Compound; Symmetry; System; Theory; Remark; Substitutional energy [eV]
Mg₆AlSn; #187; Cd_Mg defect (site 2 of 2), 1 of 18 replaced; DFT-r2SCAN; -; 0.11
AlBP₂; #12; S_P defect (next to 1 Al, 2 B and 1 P), 1 of 24 replaced; SevenNet-l3i5 (machine-learned potential); doubtful: it includes the strain energy of another functional's geometry; 0.49
TlInP₂S₇; #5; Ge_P defect, 1 of 6 replaced; DFT (LDA); doubtful: it includes the strain energy of another functional's geometry; 0.94
InGa3TeSe3; P3m1; Sb substituting for Se (site 2 of 3), 1 in 12; DFT (LDA); doubtful: it includes the strain energy of another functional's geometry; 1.93
In₂GaAl₃N₆; #156; Ge_N defect (site 6 of 6), 1 of 18 replaced; r2SCAN+D3(BJ)-ATM; doubtful: it includes the strain energy of another functional's geometry; 5.20
NbW₂SnS₈; #187; Te_S defect (site 2 of 4), 1 of 24 replaced; revTPSS; doubtful: it includes the strain energy of another functional's geometry; 0.99
VIr3; I4/mmm; Au substituting for Ir (site 2 of 2), 1 in 24; PET-MAD-S 1.6 (machine-learned potential); -; 1.10
tetragonal barium dioxide; #139; Ca_Ba defect, 1 of 8 replaced; vdW-DF-cx; doubtful: it includes the strain energy of another functional's geometry; 0.24
Mg₂ZnCl₆; -; Br_Cl defect (next to 1 Mg and 2 Zn) in a sheet, 1 of 18 replaced; DFT-PBE; -; 0.37
GeBiSbTe₄; -; Hf_Sb defect in a sheet, 1 of 4 replaced; DFT-PBE; doubtful: it includes the strain energy of another functional's geometry; -1.00
PdTaNbSe6; Cm; P substituting for Se (site 1 of 6), 1 in 30; SevenNet-0 (machine-learned potential); doubtful: it includes the strain energy of another functional's geometry; 0.75
Mg₂AuZnSn₂; #160; Pb_Mg defect (4-fold site), 1 of 8 replaced; PET-OMat-S (machine-learned potential); -; 0.82
InGaO₃; #148; Sn_Ga defect, 1 of 8 replaced; MACE-MPA-0 (machine-learned potential); -; 0.75
Si₅Ge₃; #215; N_Si defect (next to 3 Ge and 1 Si), 1 of 20 replaced; DFT-PBEsol; doubtful; 1.49
C14 ZrAl2; P63/mmc; Si substituting for Al (site 1 of 2), 1 in 24; DFT-PBEsol; -; -0.01
GaSn; I-4m2; Al substituting for Sn, 1 in 16; DFT-r2SCAN; doubtful: it includes the strain energy of another functional's geometry; 0.38